NiPtS2 (P41) by r2SCAN+rVV10 => energy of formation -0.49 eV per atom
monoclinic Fe3O2F5 (P21/c) by r2SCAN+U => calculated least direct gap 2.79 eV
monoclinic TaFe2As3 (P21/m) by r2SCAN+rVV10 => largest atomic moment 2.39 μB, magnetisation 0.00 T, size of the spin polarisation at Fermi level 0.00 %, lead of parallel spins over the best other order -67 meV per magnetic atom
orthorhombic Y2CuO4 (Cmce) by r2SCAN meta-GGA => largest atomic moment 0.50 μB, magnetisation 0.00 T, lead of parallel spins over the best other order -85.8 meV per magnetic atom